DFT results

Formula	Functional	Remark	ΔE of dissociation at 0 K [eV]
gas-phase dissociation HfCpF⁻ → HfCp + F⁻	ωB97M-V//ωB97X-D3(BJ)	not checked against measurements	4.12